r²SCAN+rVV10 gives the etch step ClF3(g) → ClF (on 3 Re) + F (on 1 Re) + F (on 3 Re) (ClF3 breaking its Cl-F bond) on uncovered Re(0001) surface (1.05 nm² cell) (remark: not checked against measurements) a reaction energy (from the separated reactants to the product) of -7.27 eV.

r2SCAN gives N<sub>i</sub> in quartz (silicon(IV) oxide) (P3<sub>2</sub>21) (in its lowest form at each charge) (remark: not checked against measurements) a relaxation volume (charge 0) of 12.1 Å³.

harmonic transition-state theory on RPBE//rev-vdW-DF2 predicts that RuO<sub>4</sub>* → RuO<sub>3</sub>* + O* on Ru(0001) precovered with 7.9 H/nm² (1.02 nm² cell) (remark: no saddle, as the path falls straight to the products; may be too fast, as any rise to the separated fragments isn't counted) has a log10 of the reaction probability per collision from the gas (300 °C, if the layer doesn't block it) of 0.0.

ωB97M-V//ωB97X-D3(BJ) gives the gas-phase dissociation ReO2Me⁻ → Re(O)Me⁻ + O (remark: not checked against measurements; a ground state's spin is unsure) a dissociation energy at 0 K of 7.77 eV.

B2GP-PLYP-D3(BJ)//ωB97X-D3(BJ) predicts that OH⁻ formation via the gas-phase ion-pair process W(OH) + e → OH⁻ + W⁺ + e (remark: not checked against measurements; a ground state's spin is unsure) has a thermochemical threshold energy at 0 K of 10.42 eV.

r2SCAN predicts that polar orthorhombic (Pca21) ZrO2 with Si on 6.25% of the cation sites and uncompensated vacancies on 1.56% of the O sites (stress-free, one quasi-random Zr30Si2O63 cell, uniform polarization reversal with the polar and spacer layers swapping roles) (remark: the same calculation in r2SCAN+rVV10 missed its lab check; real films switch at far lower fields) has an intrinsic coercive field from the path's steepest slope (forward) of 24.0 MV/cm and an intrinsic coercive field from the path's steepest slope (backward) of 5.4 MV/cm.

transition-state theory on rev-vdW-DF2//r²SCAN+rVV10 predicts that trimethylaluminium adsorbed on Cu (111), bare (0.88 nm² cell, gas at 10 Pa) (remark: this method missed its lab check on desorption) has a log10 of the equilibrium fractional coverage by the intact molecule, ignoring reactions (250 °C) of -6.3.

DLPNO-CCSD(T)/CBS//B3LYP-D4 plus ωB97M-V/SMD solvation gives Si nitride Si-N scission by HF (Si(NH<sub>2</sub>)<sub>3</sub>-N(SiH<sub>3</sub>)<sub>2</sub> cluster, aqueous phase) (3 further explicit waters, etchant at 1 mol/L, an alternative to the lowest path found, associative path) (remark: this method missed its lab check; ωB97M-V's Si-N barriers are far below those from measured etch rates) a Gibbs energy barrier at 25 °C (largest rise from the reactants or any minimum reached first) of 77.7 kJ/mol.

ωB97X-D3(BJ) predicts that the gas-phase reaction Si(CH3)2(N(CH3)2)2 + Si(O)(OSiH3)2 → Si(CH3)2(N(CH3)2)(OSi(OSiH3)2(N(CH3)2)) (second reactant: a molecular model of a silanone, which is an Si=O; surface modeled: silica) has a Si-N distance (reacting bond in the first reactant) of 1.73 Å, a Si-N Mayer bond order (reacting bond in the first reactant) of 1.09 and a Hirshfeld charge on the Si in the first reactant of 0.43 e.

LC-ωPBE-D3(BJ)/SMD//B3LYP-D4 with no outer waters predicts that the aqueous conversion of [Sc(NH3)(OH)(H2O)4]²⁺ (octahedral, singlet) to [Sc(NH3)(OH)(H2O)5]²⁺ (pentagonal bipyramidal, singlet) (balanced by liquid water) (remark: not checked against measurements) has a standard Gibbs energy change at 25 °C of 19.5 kJ/mol.

r2SCAN predicts that Cl_O in a-InGaZnO<sub>4</sub> (at an O site originally bonded to Ga at 1.83 Å, Ga at 1.85 Å, Zn at 1.96 Å) (remark: a learned potential made the glass; not checked against measurements; one site in one model) has a reaction energy of filling the O vacancy (negative if favourable) (from ½Cl2, charge 0 when empty and +1 when filled, Fermi level at the conduction band minimum) of -2.42 eV and a reaction energy of filling the O vacancy (negative if favourable) (from ½Cl2, charge +2 when empty and +1 when filled, Fermi level at the conduction band minimum) of -2.16 eV.

ωB97M-V/SMD//B3LYP-D4 gives the aqueous-phase reaction between Si(NH<sub>2</sub>)(NHSiH<sub>3</sub>)<sub>3</sub> and H<sub>2</sub>SO<sub>4</sub> giving Si(NHSiH<sub>3</sub>)<sub>3</sub>(OS(O)<sub>2</sub>(OH)) and NH<sub>3</sub> (undissociated molecules at 1 mol/L in pure water, no explicit solvent) (remark: checked against only a few measurements) a Gibbs energy of reaction at 25 °C of -76.6 kJ/mol and an electronic energy of reaction of -91.1 kJ/mol.

ωB97X-D3(BJ) predicts that gaseous BH3(OH2)⁻ (doublet, in loosely held pieces, anion of: aquatrihydridoboron) (remark: the ion is at best metastable) has a shortest B-H distance of 1.212 Å and a B-O distance of 3.260 Å.

rev-vdW-DF2 predicts that O(ads) on Mo(110) with an existing CH<sub>2</sub>CHCH<sub>2</sub> coverage of 2.7 nm⁻² (1.12 nm² cell) has a net Bader charge on the adsorbate of -1.10 e, a work function change on adsorption of 0.02 eV and a highest harmonic wavenumber of the adsorbate of 484 cm-1.

rev-vdW-DF2//r²SCAN+rVV10 gives the etch step (*N)2(*NH)SiF + HF(g) + H2O(g) → (*N)2SiF2···*NH2 + H2O(g) (HF adding across the Si-N back bond (to *NH), with H2O as the proton's relay) on β-Si3N4(0001) with 6.0 F and 6.0 NH per nm² (1.50 nm² cell) (remark: r2SCAN+rVV10 missed its lab check on barriers) an activation barrier (from the adsorbed state) of 1.32 eV, a transition-state energy (relative to the separated reactants) of 0.39 eV and a reverse barrier (from the adsorbed products) of 0.42 eV.

r2SCAN predicts that an O atom (bonded to 2 In and 1 Ga; 3.86 Å from the defect) at interstitial H (charge +1; as a hydroxyl; nearest metals In at 2.7 Å, In at 2.7 Å, Ga at 2.8 Å, In at 2.8 Å and In at 2.9 Å) in amorphous ternary oxide containing indium and gallium in a mole ratio of 1 to 1 (remark: such values missed their lab check; a learned potential made the glass; includes a lasting rearrangement of the glass) has a quadrupole coupling C_Q of ¹⁷O of 4.84 MHz and a field-gradient asymmetry η of 0.77.

r²SCAN-D4/SMD//B3LYP-D4 gives the aqueous-phase Si-H cleavage reaction between HF and the Si(GeH<sub>3</sub>)(SiH<sub>3</sub>)<sub>2</sub>-H cluster representing SiGe (3 further explicit waters, etchant at 1 mol/L, associative path) (remark: this method missed its lab check; the change with temperature is unreliable) a log10 of the Eyring rate per bond in s⁻¹ (80 °C, 1 mol/L of etchant) of -0.1.

r²SCAN molecular dynamics predicts that one impact of a neutral 5 eV Ar atom on graphite(0001) (incident at 60° from the normal, on a line that passes 1.42 Å from C at the top and 1.17 Å from C at the top, slab at 0 K, depths below the host's highest atom, negative above it) (remark: the total energy wasn't well conserved; one trajectory, not a mean) has a kinetic energy of the projectile (at 72.8 fs) of 3.55 eV, a kinetic energy of the projectile (at 88.4 fs) of 3.66 eV, a kinetic energy of the projectile (at 104 fs) of 3.77 eV, a kinetic energy of the projectile (at 119.6 fs) of 3.83 eV, a kinetic energy of the projectile (at 150.7 fs) of 3.87 eV and a kinetic energy of the projectile (at 166.3 fs) of 3.87 eV.

ωB97M-V//ωB97X-D3(BJ) gives the gas-phase reaction e + Ge(OAc)<sub>2</sub> → Ge(OAc) + OAc⁺ + 2e with rearrangement of the cation (remark: not checked against measurements) a thermochemical threshold energy at 0 K of 11.86 eV.

r²SCAN+rVV10 gives the reaction Hf(NMe2)4 → C8H23HfN4* + H* (by C-H scission; Hf(NMe2)4 = tetrakis(dimethylamido)hafnium) at a full inhibitor layer of acetic acid (bound by AcOH + OH* → C2H3O2* + H2O; 3.8 per nm²) on disordered RuO<sub>2</sub> on Ru(0001) with an OH density of 3.8 nm⁻² (ruthenium native-oxide model) (1.57 nm² cell) (remark: not checked against measurements; one patch of a glass that a learned potential made) a transition-state energy (relative to the separated reactants) of -0.09 eV, an activation barrier (from the adsorbed state) of 1.35 eV and a shift of the transition-state energy by the inhibitor (inhibited less uninhibited surface, each at its best site) of 2.22 eV.

r²SCAN+rVV10 predicts that a free-standing (111) slab of polar orthorhombic (Pca21) HfO<sub>2</sub> with 5 cation layers (polar axis c, with 1 HCl taken up on each face per 45 Å² cell) (remark: not checked against measurements; includes the effect of the field from its faces' net charge) has an excess stress per face along the cell's 7.11 Å edge (positive if tensile) of 1.65 N/m, an excess stress per face perpendicular to the cell's 7.11 Å edge (positive if tensile) of 1.95 N/m and a magnitude of the shear excess stress per face along the cell's 7.11 Å edge of 0.12 N/m.

ωB97X-D3(BJ) predicts that gaseous TaCl5(NHMe2) (name: pentachloro(dimethylamine)tantalum) has a shortest Ta-Cl distance (center to ligand) of 2.270 Å, a longest Ta-Cl distance (center to ligand) of 2.340 Å, a Ta-N distance of 2.361 Å, a smallest Cl-Ta-Cl angle of 89 degrees, a largest Cl-Ta-Cl angle of 167 degrees and a smallest Cl-Ta-N angle of 80 degrees.

r²SCAN + Boltzmann transport with a constant mean free path gives BaCuN (C2/c) (r2SCAN structure, axes b < c < a) (remark: not checked against measurements; its Fermi surface is small, so slight doping could change this greatly; it has a gap, or nearly one, in some functional, so may be no metal) a transverse orbital magnetoresistance Δρ/ρ (averaged over three axes, with field times mean free path at 100 T nm) of 5.4 %, a transverse orbital magnetoresistance Δρ/ρ (averaged over three axes, with field times mean free path at 1000 T nm) of 210 %, a longitudinal orbital magnetoresistance Δρ/ρ (averaged over three axes, with field times mean free path at 100 T nm) of 1.6 % and a longitudinal orbital magnetoresistance Δρ/ρ (averaged over three axes, with field times mean free path at 1000 T nm) of 11 %.

r²SCAN+rVV10 gives the polar Pca2₁ phase of HfO<sub>2</sub> with 6.25 cat.% Gd and compensating vacancies on 1.56% of O sites ((001) film at +2% biaxial strain, one quasi-random Hf30Gd2O63 cell, single domain, axis 1 the long one and 3 along the polarization as counted from fluorite) (remark: not checked against measurements) a piezoelectric constant e33 of -2.04 C/m², a piezoelectric constant e31 of -2.82 C/m², a piezoelectric constant e32 of -1.80 C/m², a piezoelectric constant e15 of -0.56 C/m² and a piezoelectric constant e24 of 0.40 C/m².

a mean-field microkinetic model on RPBE//rev-vdW-DF2 (worse than guessing on published processes) gives thermal ALD of Ir on Ir(211) from Ir(MeCp)(chd), then NH3 (doses: 10 Pa for 2 s then 100 Pa for 10 s, with 5 s purges, chd: 1,3-cyclohexadiene) (remark: this model missed its lab check; every site acts as a step edge in the model; the precursor already loosens a ligand as it lands; the model has no sink for the precursor's carbon, so any that stays limits growth; no sign that the precursor is stable) a highest temperature of the ALD window (scanned from 50 to 400 °C) of 400 °C.

rev-vdW-DF2 predicts that Ni/Si-terminated NiSi(111) with one Si atom 4.9 Å below the surface replaced by Sc (axes b < a < c) (remark: this method missed its lab check on pure metals) has a substitution energy (Sc taken from solid Sc, Si returned to solid Si) of 0.05 eV.

LAK with a full core hole on r²SCAN geometries gives an O atom (of a hydroxyl; neighbours Ga at 1.88 Å (which has 4 O), Zn at 2.05 Å (5 O), Zn at 2.24 Å (5 O); H at 1.010 Å; 1.01 Å from the defect) at interstitial H (charge +1; as a hydroxyl; nearest metals Zn at 2.3 Å, Ga at 2.4 Å, Ga at 2.7 Å, Zn at 2.8 Å and Zn at 3.2 Å) in amorphous In-Ga-Zn oxide (In:Ga:Zn = 1:1:4) (1 eV broadening, energy scale calibrated to ZnO's measured peak) (remark: such values missed their lab check; a learned potential made the glass; includes a lasting rearrangement of the glass) an onset of the O K-edge absorption (where the cross-section reaches 0.25 Mb) of 534.04 eV, a centroid of the O K-edge absorption (over 528 to 548 eV) of 539.72 eV, a peak energy of the O K-edge absorption (1st of 2 peaks) of 538.0 eV and a peak energy of the O K-edge absorption (2nd of 2 peaks) of 540.3 eV.

r2SCAN predicts that the 14 O atoms (those within 4 Å of the defect) at an O vacancy holding one H (charge +1; as H on metal; the missing O was bonded to 1 In and 2 Ga; nearest metals Ga at 2.1 Å, Ga at 2.4 Å, In at 2.7 Å, Zn at 3.2 Å and Zn at 3.2 Å) in non-crystalline In–Ga–Zn oxide with [In]:[Ga]:[Zn] = 2:1:2 (remark: not checked against measurements; a learned potential made the glass; without the cell's charged background, about 0.2 eV higher per unit of positive charge) has a mean initial-state O 1s binding-energy shift (relative to the same atoms without the defect) of 0.25 eV.

r²SCAN-D4/SMD//B3LYP-D4 predicts that the aqueous cleavage of the Si-O bond of Si(CH(CH3)2)(OH)2-OSiH3 (a cluster model of a low-k film or a silane's monolayer) by water (3 further explicit waters, in pure water, associative path) (remark: this method missed its lab check; the change with temperature is unreliable) has a log10 of the Eyring rate per bond in s⁻¹ (80 °C, in pure water) of -3.2 and a log10 of the Eyring rate per bond in s⁻¹ (160 °C, in pure water) of -2.2.

BEEF-vdW on rescaled rev-vdW-DF2 geometries predicts that Ge in place of one Rh atom 3.7 Å below the Rh(100) surface (remark: the same calculation in rev-vdW-DF2 missed its lab check on pure metals) has a substitution energy (Ge taken from solid Ge, Rh returned to solid Rh) of -0.61 eV.

PBEsol on r²SCAN geometries gives one additional Na atom in a densified amorphous SiO<sub>2</sub> network (charge +1, Fermi level at mid-gap, mean over cells' lowest sites) (remark: not checked against measurements; the glass is a bond-switching model) a solution energy (against bulk Na) of -1.79 eV and a solution energy (against a free Na atom) of -2.94 eV.

CCSD(T)//PBE0-D3(BJ) predicts that the gas-phase reaction InH2(OiPr) → InH3 + Me2CO (remark: not checked against measurements) has an activation enthalpy at 298 K (one step) of 99.8 kJ/mol.